Calculated properties

neptunium iodide NpI3, ultrathin sheet by PBEsol+SOC -> ionization potential 4.5 eV
indium selenide InSe, ultrathin sheet, +1.6% uniaxial strain along a shortest lattice vector by PBEsol -> ionization potential 6.0 eV